First-principles data

With r²SCAN+rVV10, we obtain for the band of the C-H stretch of CH3 bonded to C (the lower in wavenumber of 2 such; one mode per cell) at the reacting site after the step ZnEt2 → ZnEt* + Et* on clean (110) surface of molybdenum (1.1 nm² cell) (remark: not checked against measurements; the product may have lower forms) an IR intensity per cell from the dynamic dipole normal to the surface of 6.3 km/mol.